With PBEsol, we obtain for Cu at the Σ7 symmetric tilt GB with (321) boundary plane and [-111] rotation axis in fcc Al (area per solute atom of 1.19 nm²) (remark: the same calculation in r2SCAN missed its lab check) a segregation energy at the most stable site, relative to a substitutional site in bulk Al (negative = favorable segregation) of -0.43 eV.